compound & symmetry & case & method & result & experimental value \\
\hline
monoclinic Ti2NbAl8 & #8 & - & DFT (PBE) & DOS within ~0.4 eV of EF 0.455 states/eV per atom; energy relative to the composition-weighted average of Nb3Al8 and Ti3Al8 in their C2/m forms -5.207 meV atom⁻¹ & - \\
TiSn3Se8 & C2/m & - & LAK & DOS within ~0.4 eV of EF 0.150 states/eV per atom & - \\
Pt & - & - & DFT (PBEsol) & DOS within ~0.4 eV of EF 1.494 states/eV per atom; ħω_p (directional average) 8.876 eV; mean ρ0 × λ over crystal directions 3.454 10⁻¹⁶ Ω m² & plasma energy 6.6 eV (300 K, infrared Drude fit) \\
TaWS3Se & P3m1 & P substituting for S (site 1 of 3), 8.33% P & DFT-LDA & DOS within ~0.4 eV of EF 0.360 states/eV per atom & - \\
PtNiSi2 & Pm & - & DFT (PBEsol) & DOS within ~0.4 eV of EF 0.296 states/eV per atom & - \\
tetragonal PdPtGeSi & #99 & - & DFT (PBE) & DOS within ~0.4 eV of EF 0.210 states/eV per atom & - \\
Nb2GaC MAX phase & - & - & DFT (PBE) & DOS within ~0.4 eV of EF 0.415 states/eV per atom & - \\
TiPdSi2 & P21/m & Sn substituting for Si (9-fold site), 12.5% Sn & revTPSS & DOS within ~0.4 eV of EF 0.516 states/eV per atom & - \\
orthorhombic YAlSi & #63 & neutral Al-on-Y antisite, 36-site supercell & DFT (PBEsol) & DOS within ~0.4 eV of EF 0.346 states/eV per atom & - \\
monoclinic WGeSi & #12 & substitutional Ga on the Si site, site fraction 1/12 & r2SCAN meta-GGA & DOS within ~0.4 eV of EF 0.167 states/eV per atom & - \\
monoclinic Ru3Pt5 & #12 & neutral Ru-site vacancy (next to 4 Pt and 8 Ru), 24-site supercell & optB88-vdW & DOS within ~0.4 eV of EF 1.157 states/eV per atom & - \\
Cu3Sn & P63/mmc & In substituting for Sn, 1 in 6 & PBE+D3(BJ) & DOS within ~0.4 eV of EF 0.272 states/eV per atom & - \\